Simulation summary

Formula, Theory, r(Rh–O) for the bond formed in the first product [Å], MBO of the newly formed Rh–O bond in product 1, Hirshfeld atomic charge of rhodium in product 1 [e], r(H–Cl) for the bond formed in the second product [Å], Mayer bond order of the new H-Cl bond in the second product
RhCl3 + HCOOH → Rh(HCOO)Cl2 + HCl (gas-phase protonolysis), ωB97X-D3(BJ), 2.07, 1.01, 0.55, 1.28, 0.99